Computed values

Neutral Ta(Mo) (next to 4 Mo and 4 Ta) in Ta5Mo3 in #25 (32-atom cell) was studied in hybrid DFT (HSE06), where its DOS near EF (about ±0.4 eV) equals 0.793 states/eV per atom.

Within r2SCAN+D3(BJ), copper germanium telluride in #36 is found to have a DOS near EF (about ±0.4 eV) of 0.227 states/eV per atom.